Q: What does PBE0-D3(BJ)//ωB97X-D3(BJ) give for the gas-phase dissociative electron attachment e⁻ + Ni(CO)2(CNMe) → Ni(CO)(CNMe)⁻ + CO (CNMe: methyl isocyanide) (remark: not checked against measurements; the double hybrid and the other functionals disagree)?
A: The reaction threshold energy from thermochemistry at 0 K is 0.96 eV.

Task: estimate the B2GP-PLYP-D3(BJ)//ωB97X-D3(BJ) result for the gas-phase dissociative ionization e⁻ + MoMeCl2 → MoMeCl + Cl⁺ + 2 e⁻ (remark: not checked against measurements).
Answer: reaction threshold energy from thermochemistry at 0 K 16.99 eV

Task: estimate the B2GP-PLYP-D3(BJ)//ωB97X-D3(BJ) result for the gas-phase dissociative ionization e⁻ + Te(OH)(OMe) → Te(OMe) + OH⁺ + 2 e⁻ (remark: not checked against measurements).
Answer: reaction threshold energy from thermochemistry at 0 K 15.74 eV

Q: What does CCSD(T)//ωB97X-D3(BJ) give for dissociative ionization of gaseous SbH2(NCO) to SbH2⁺ + NCO + 2e⁻ by electron impact (remark: not checked against measurements)?
A: The reaction threshold energy from thermochemistry at 0 K is 11.79 eV.

Q: What does r²SCAN-D4//ωB97X-D3(BJ) give for gas-phase negative ion formation via e⁻ + NbF5(NH3) → NbF4(NH3) + F⁻ (remark: not checked against measurements)?
A: The reaction threshold energy from thermochemistry at 0 K is 2.42 eV.

Q: What does B2GP-PLYP-D3(BJ)//ωB97X-D3(BJ) give for the gas-phase dissociative electron attachment e⁻ + Hf(OiPr)4 → Hf(OiPr)3⁻ + OiPr (remark: not checked against measurements)?
A: The reaction threshold energy from thermochemistry at 0 K is 4.94 eV.

Task: estimate the PBE0-D3(BJ)//ωB97X-D3(BJ) result for the gas-phase dissociative ionization e⁻ + NbMe3 → NbMe2⁺ + CH3 + 2 e⁻ (remark: not checked against measurements).
Answer: reaction threshold energy from thermochemistry at 0 K 9.38 eV

Q: What does B2GP-PLYP-D3(BJ)//ωB97X-D3(BJ) give for the gas-phase dissociative electron attachment e⁻ + TiF4(NMe3) → TiF3(NMe3) + F⁻ (remark: not checked against measurements)?
A: The reaction threshold energy from thermochemistry at 0 K is 2.02 eV.

Q: What does r²SCAN-D4//ωB97X-D3(BJ) give for the gas-phase dissociative electron attachment e⁻ + BMe2Cl → BMeCl + CH3⁻ (remark: not checked against measurements)?
A: The reaction threshold energy from thermochemistry at 0 K is 4.26 eV.

Q: What does ωB97M-V//ωB97X-D3(BJ) give for the gas-phase dissociative ionization e⁻ + TiCp(OH) → Ti(OH) + Cp⁺ + 2 e⁻ (remark: not checked against measurements; unsure, as CCSD(T) disagrees; a ground state's spin is unsure)?
A: The reaction threshold energy from thermochemistry at 0 K is 12.85 eV.

Task: estimate the r²SCAN-D4//ωB97X-D3(BJ) result for the gas-phase ion-pair formation e⁻ + SnMe3Ph → SnMe3⁺ + Ph⁻ + e⁻ (remark: not checked against measurements).
Answer: reaction threshold energy from thermochemistry at 0 K 8.64 eV

Task: estimate the r²SCAN-D4//ωB97X-D3(BJ) result for non-resonant production of the fragment ion pair Rh⁻ + C2H4⁺ by electron impact on gaseous Rh(C2H4) (remark: not checked against measurements; an atom's spin-orbit lowering may be too small).
Answer: reaction threshold energy from thermochemistry at 0 K 11.07 eV

Q: What does B2GP-PLYP-D3(BJ)//ωB97X-D3(BJ) give for the gas-phase dissociative electron attachment e⁻ + SiH3(nBu) → SiH2(nBu) + H⁻ (remark: not checked against measurements)?
A: The reaction threshold energy from thermochemistry at 0 K is 3.35 eV.

Task: estimate the ωB97M-V//ωB97X-D3(BJ) result for dissociative ionization of gaseous ZnF(OH) into Zn(OH) + F⁺ + 2 e⁻ by electron impact (remark: not checked against measurements).
Answer: reaction threshold energy from thermochemistry at 0 K 22.68 eV

Task: estimate the CCSD(T)//ωB97X-D3(BJ) result for the gas-phase ion-pair formation e⁻ + POBr → PO⁺ + Br⁻ + e⁻ (remark: not checked against measurements).
Answer: reaction threshold energy from thermochemistry at 0 K 8.10 eV

Q: What does ωB97M-V//ωB97X-D3(BJ) give for the gas-phase dissociative electron attachment e⁻ + InI2 → InI⁻ + I (remark: not checked against measurements)?
A: The reaction threshold energy from thermochemistry at 0 K is 0.25 eV.

Task: estimate the ωB97M-V//ωB97X-D3(BJ) result for the gas-phase dissociative ionization e⁻ + WCl5(NEtMe) → WCl4(NEtMe)⁺ + Cl + 2 e⁻ (remark: not checked against measurements).
Answer: reaction threshold energy from thermochemistry at 0 K 9.88 eV

Q: What does B2GP-PLYP-D3(BJ)//ωB97X-D3(BJ) give for electron-impact cracking of GaH(NH2)2 gas to Ga(NH2)2⁺ + H + 2e⁻ (remark: not checked against measurements)?
A: The reaction threshold energy from thermochemistry at 0 K is 10.08 eV.

Q: What does CCSD(T)//ωB97X-D3(BJ) give for the gas-phase dissociative electron attachment e⁻ + As(OEt) → As⁻ + OEt (remark: not checked against measurements; a structure keeps a stray imaginary mode)?
A: The reaction threshold energy from thermochemistry at 0 K is 1.94 eV.

Task: estimate the ωB97M-V//ωB97X-D3(BJ) result for the gas-phase ion-pair formation e⁻ + C2F5CN → CF3CFCN⁺ + F⁻ + e⁻ (parent molecule: pentafluoropropionitrile) (remark: not checked against measurements).
Answer: reaction threshold energy from thermochemistry at 0 K 11.40 eV

Task: estimate the CCSD(T)//ωB97X-D3(BJ) result for the gas-phase dissociative ionization e⁻ + InH3(OMe2) → InH2(OMe2)⁺ + H + 2 e⁻ (remark: not checked against measurements).
Answer: reaction threshold energy from thermochemistry at 0 K 8.69 eV

Q: What does ωB97M-V//ωB97X-D3(BJ) give for the gas-phase dissociative ionization e⁻ + Hf(NMe2)(OH)2 → Hf(OH)2⁺ + NMe2 + 2 e⁻ (remark: not checked against measurements)?
A: The reaction threshold energy from thermochemistry at 0 K is 10.31 eV.

Q: What does PBE0-D3(BJ)//ωB97X-D3(BJ) give for the gas-phase dissociative electron attachment e⁻ + GaMe2(NMe2) → GaMe2 + NMe2⁻ (remark: not checked against measurements)?
A: The reaction threshold energy from thermochemistry at 0 K is 2.87 eV.

Q: What does r²SCAN-D4//ωB97X-D3(BJ) give for dissociative electron capture by gaseous Ni(CO)3(N2) to form the Ni(CO)2(N2)⁻ anion and neutral CO (remark: not checked against measurements; the double hybrid and the other functionals disagree)?
A: The reaction threshold energy from thermochemistry at 0 K is 0.05 eV.

Q: What does B2GP-PLYP-D3(BJ)//ωB97X-D3(BJ) give for the gas-phase dissociative electron attachment e⁻ + SbH2(NHMe) → SbH(NHMe)⁻ + H (remark: not checked against measurements)?
A: The reaction threshold energy from thermochemistry at 0 K is 1.58 eV.

Q: What does ωB97M-V//ωB97X-D3(BJ) give for gas-phase negative ion formation via e⁻ + RuCl2 → RuCl + Cl⁻ (remark: not checked against measurements)?
A: The reaction threshold energy from thermochemistry at 0 K is 0.23 eV.

Q: What does B2GP-PLYP-D3(BJ)//ωB97X-D3(BJ) give for dissociative ionization of gaseous TiF2(NH3) into TiF(NH3) + F⁺ + 2 e⁻ by electron impact (remark: not checked against measurements; a ground state's spin is unsure)?
A: The reaction threshold energy from thermochemistry at 0 K is 24.09 eV.

Q: What does ωB97M-V//ωB97X-D3(BJ) give for the gas-phase dissociative electron attachment e⁻ + Ir(hfac)(cod) → Ir(cod) + hfac⁻ (cod: 1,5-cyclooctadiene, hfac: hexafluoroacetylacetonato) (remark: not checked against measurements)?
A: The reaction threshold energy from thermochemistry at 0 K is 1.46 eV.

Q: What does r²SCAN-D4//ωB97X-D3(BJ) give for the gas-phase dissociative ionization e⁻ + Mo(EtCp)(NO) → Mo(EtCp)⁺ (rearranged) + NO + 2 e⁻ (remark: not checked against measurements; a ground state's spin is unsure)?
A: The reaction threshold energy from thermochemistry at 0 K is 9.53 eV.

Q: What does PBE0-D3(BJ)//ωB97X-D3(BJ) give for dissociative electron attachment to gas-phase SeO2F2 yielding SeO2F⁻ + F (remark: not checked against measurements)?
A: The reaction threshold energy from thermochemistry at 0 K is -0.99 eV.

Task: estimate the ωB97M-V//ωB97X-D3(BJ) result for the gas-phase ion-pair formation e⁻ + GaMe(nPr) → GaMe⁺ + nPr⁻ + e⁻ (remark: not checked against measurements).
Answer: reaction threshold energy from thermochemistry at 0 K 9.06 eV

Task: estimate the B2GP-PLYP-D3(BJ)//ωB97X-D3(BJ) result for dissociative ionization of gaseous SnCl3(NH2) to SnCl3⁺ + NH2 + 2e⁻ by electron impact (remark: not checked against measurements).
Answer: reaction threshold energy from thermochemistry at 0 K 11.66 eV